Cl-covered Cu(110) at a coverage of 16.7 Cl atoms/nm², starting from the clean surface, reaction Cl(g) → Cl(surface), lateral cell area of 0.72 nm² by rev-vdW-DF2//r2SCAN+rVV10 (remark: r2SCAN+rVV10 missed its lab check; a rebuilt layer, which a real surface needn't reach) → mean reaction energy (from zero up to this coverage) -2.90 eV
initially bare Ge(100), with buckled dimers (p(2×2)), after adsorbing 3.1 HCl per nm², reaction HCl(g) → HCl(surface, split or whole), 1.28 nm² cell by HSE06//r2SCAN+rVV10 (remark: r2SCAN+rVV10 missed its lab check on metals) → mean reaction energy (from zero up to this coverage) -1.79 eV, mean reaction energy (from 1.6 per nm² up to this coverage) -1.82 eV
H-capped Si0.5Ge0.5(100)-(2×1) (one H per dimer atom) after uptake of 2.4 HCl per nm², reaction HCl(g) → HCl(surface, split or whole), lateral cell area of 1.23 nm² by HSE06//r2SCAN+rVV10 (remark: r2SCAN+rVV10 missed its lab check on metals; a rebuilt layer, which a real surface needn't reach; one random arrangement of the alloy) → mean reaction energy (from zero up to this coverage) -0.66 eV, mean reaction energy (from 1.6 per nm² up to this coverage) -0.61 eV
AlN(0001) with 75% of the surface Al atoms terminated by NH2 and 25% by NH3, after replacement of 9.0 NH2/nm² with Br, reaction NH2(surface) + HBr(g) → Br(surface) + NH3(g), lateral cell area of 1.00 nm² by (RPA+rSE)@PBEsol//r2SCAN+rVV10 (remark: not checked against measurements; a rebuilt layer, which a real surface needn't reach; the polar slab has an unscreened field) → mean reaction energy (from zero up to this coverage) -0.39 eV
m-HfO2(-111), initially bare, θ(HF) = 0.8 nm⁻², reaction HF(g) → HF(surface, split or whole), lateral cell area of 1.31 nm² by HSE06//r2SCAN+rVV10 (remark: not checked against measurements; a rebuilt layer, which a real surface needn't reach) → mean reaction energy (from zero up to this coverage) -1.87 eV
rearranged form of α-cristobalite SiO2(101) with NH2, after replacing 4.9 NH2 per nm² by Cl, reaction NH2(surface) + 1/2 Cl2(g) → Cl(surface) + 1/2 N2(g) + H2(g), lateral cell area of 1.63 nm² by RPBE//r2SCAN+rVV10 (remark: not checked against measurements; the surface is metastable, as it has a lower form) → mean reaction energy (from zero up to this coverage) -0.42 eV
initially clean amorphous InGaZnO4 with 3.4 O atoms per nm² each replaced by 2 Cl, reaction O(surface) + Cl2(g) → 2 Cl(surface) + 1/2 O2(g), lateral cell area of 1.16 nm² by r2SCAN+rVV10 (remark: not checked against measurements; a rebuilt layer, which a real surface needn't reach; one patch of a glass that a learned potential made) → mean reaction energy (from zero up to this coverage) -2.00 eV
β-Si3N4(0001) slab functionalized with F (6.0 nm⁻²) and NH (6.0 nm⁻²), with HF subsequently adsorbed at 0.7 nm⁻², reaction HF(g) → HF(surface, split or whole), lateral cell area of 1.50 nm² by (RPA+rSE)@PBEsol//r2SCAN+rVV10 (remark: not checked against measurements) → mean reaction energy (from zero up to this coverage) -0.35 eV
bixbyite-type In2O3(111) with 1.7 HCl per nm² adsorbed on the clean surface, reaction HCl(g) → HCl(surface, split or whole), lateral cell area of 1.78 nm² by RPA@PBEsol//r2SCAN+rVV10 (remark: not checked against measurements) → mean reaction energy (from zero up to this coverage) -2.35 eV
initially bare Al(111), after adsorbing 7.3 O per nm², reaction H2O(g) → O(surface) + H2(g), 0.83 nm² cell by RPBE//r2SCAN+rVV10 (remark: r2SCAN+rVV10 missed its lab check) → mean reaction energy (from zero up to this coverage) -1.75 eV
initially bare Si(100), with buckled dimers (p(2×2)), after adsorbing 3.4 HF per nm², reaction HF(g) → HF(surface, split or whole), 1.18 nm² cell by RPBE//r2SCAN+rVV10 (remark: r2SCAN+rVV10 missed its lab check on metals) → mean reaction energy (from zero up to this coverage) -2.60 eV, mean reaction energy (from 1.7 per nm² up to this coverage) -2.63 eV
initially bare amorphous Al2O3, after replacing 0.9 O per nm² by 2 F each, reaction O(surface) + F2(g) → 2 F(surface) + 1/2 O2(g), 1.11 nm² cell by HSE06//r2SCAN+rVV10 (remark: not checked against measurements; a rebuilt layer, which a real surface needn't reach; one patch of a glass that a learned potential made; the slab may be too thin) → mean reaction energy (from zero up to this coverage) -6.12 eV
initially bare W(110), after adsorbing 14.2 Cl per nm², reaction Cl(g) → Cl(surface), 0.85 nm² cell by r2SCAN+rVV10 (remark: this method missed its lab check; a rebuilt layer, which a real surface needn't reach) → mean reaction energy (from zero up to this coverage) -3.48 eV
clean C(100)-(2×1) surface of diamond, with symmetric dimers, after uptake of 4.0 H atoms/nm², reaction 1/2 H2(g) → H(surface), lateral cell area of 1.01 nm² by HSE06//r2SCAN+rVV10 (remark: r2SCAN+rVV10 missed its lab check on metals; r2SCAN+rVV10's magnetism here may be an artefact) → mean reaction energy (from zero up to this coverage) -2.13 eV, mean reaction energy (from 2.0 per nm² up to this coverage) -2.12 eV
S-covered Mo(110) at a coverage of 3.6 S atoms/nm², starting from the clean surface, reaction S(g) → S(surface), lateral cell area of 0.84 nm² by RPBE//r2SCAN+rVV10 (remark: r2SCAN+rVV10 missed its lab check) → mean reaction energy (from zero up to this coverage) -5.75 eV
initially bare TiN(100) after substitution of 1.4 N/nm² by O, reaction N(surface) + 1/2 O2(g) → O(surface) + 1/2 N2(g), lateral cell area of 0.71 nm² by r2SCAN+rVV10 (remark: not checked against measurements) → mean reaction energy (from zero up to this coverage) -2.08 eV
rearranged bare (010) surface of β-Ga2O3 after chlorine replaces 2.9 oxygen atoms per square nanometer in a ratio of 2 Cl to one O, reaction O(surface) + 2 HCl(g) → 2 Cl(surface) + H2O(g), lateral cell area of 1.37 nm² by rev-vdW-DF2//r2SCAN+rVV10 (remark: not checked against measurements; a rebuilt layer, which a real surface needn't reach) → mean reaction energy (from zero up to this coverage) -2.10 eV, mean reaction energy (from 0.7 per nm² up to this coverage) -1.94 eV
initially bare rutile TiO2(110), after replacing 7.8 O per nm² by 2 F each, reaction O(surface) + 2 HF(g) → 2 F(surface) + H2O(g), 1.15 nm² cell by r2SCAN+rVV10 (remark: not checked against measurements; a rebuilt layer, which a real surface needn't reach; sensitive to the slab's thickness) → mean reaction energy (from zero up to this coverage) -1.42 eV, mean reaction energy (from 5.2 per nm² up to this coverage) -1.14 eV
O-covered Pt(111) at a coverage of 5.0 O atoms/nm², starting from the clean surface, reaction H2O(g) → O(surface) + H2(g), lateral cell area of 0.80 nm² by r2SCAN+rVV10 (remark: this method missed its lab check; r2SCAN+rVV10's magnetism here may be an artefact) → mean reaction energy (from zero up to this coverage) 1.26 eV
F-covered Ir(111) at a coverage of 3.9 F atoms/nm², starting from the clean surface, reaction HF(g) → F(surface) + 1/2 H2(g), lateral cell area of 0.76 nm² by RPBE//r2SCAN+rVV10 (remark: r2SCAN+rVV10 missed its lab check) → mean reaction energy (from zero up to this coverage) 0.56 eV
Cl-adsorbed cubic TaN(100) (θ = 10.4 Cl/nm², initially adsorbate-free surface), reaction 1/2 Cl2(g) → Cl(surface), lateral cell area of 0.77 nm² by r2SCAN+rVV10 (remark: not checked against measurements; a rebuilt layer, which a real surface needn't reach; r2SCAN+rVV10's magnetism here may be an artefact; the slab may be too thin; the starting surface has a lower form) → mean reaction energy (from zero up to this coverage) -2.62 eV, mean reaction energy (from 7.8 per nm² up to this coverage) -2.04 eV
(0001)-oriented GaN with OH (θ = 0.75) and H2O (θ = 0.25) preadsorbed on separate top Ga atoms, plus HCl adsorbed at an areal density of 7.6 × 10¹⁴ cm⁻², reaction HCl(g) → HCl(surface, split or whole), lateral cell area of 1.05 nm² by rev-vdW-DF2//r2SCAN+rVV10 (remark: not checked against measurements; a rebuilt layer, which a real surface needn't reach; the polar slab has an unscreened field; the starting surface has a lower form) → mean reaction energy (from zero up to this coverage) -0.96 eV, mean reaction energy (from 5.7 per nm² up to this coverage) -0.07 eV
Cl-covered Pd(110) at a coverage of 9.3 Cl atoms/nm², starting from the clean surface, reaction Cl(g) → Cl(surface), lateral cell area of 0.86 nm² by rev-vdW-DF2//r2SCAN+rVV10 (remark: r2SCAN+rVV10 missed its lab check; a rebuilt layer, which a real surface needn't reach; its electronic state is in doubt; r2SCAN+rVV10's magnetism here may be an artefact) → mean reaction energy (from zero up to this coverage) -2.95 eV
H-covered Ni(110) at a coverage of 23.6 H atoms/nm², starting from the clean surface, reaction 1/2 H2(g) → H(surface), lateral cell area of 0.68 nm² by r2SCAN+rVV10 (remark: this method missed its lab check; its electronic state is in doubt) → mean reaction energy (from zero up to this coverage) -0.42 eV, mean reaction energy (from 17.7 per nm² up to this coverage) -0.22 eV
originally adsorbate-free NiSi(010) (space group setting Pnma, shortest cell edge b) after an uptake of 10.6 I atoms/nm², reaction I(g) → I(surface), lateral cell area of 1.13 nm² by r2SCAN+rVV10 (remark: not checked against measurements; a rebuilt layer, which a real surface needn't reach; the starting surface has a lower form) → mean reaction energy (from zero up to this coverage) -2.19 eV
initially bare wurtzite ZnO(10-10), after replacing 1.5 O per nm² by 2 Cl each, reaction O(surface) + 2 HCl(g) → 2 Cl(surface) + H2O(g), 1.34 nm² cell by RPBE//r2SCAN+rVV10 (remark: not checked against measurements) → mean reaction energy (from zero up to this coverage) -1.82 eV, mean reaction energy (from 0.7 per nm² up to this coverage) -1.78 eV
initially bare ZrO2(-111) (monoclinic phase), 3.0 O/nm² exchanged, 2 Cl in for every O out, reaction O(surface) + 2 HCl(g) → 2 Cl(surface) + H2O(g), lateral cell area of 1.33 nm² by r2SCAN+rVV10 (remark: not checked against measurements) → mean reaction energy (from zero up to this coverage) -1.86 eV, mean reaction energy (from 1.5 per nm² up to this coverage) -1.38 eV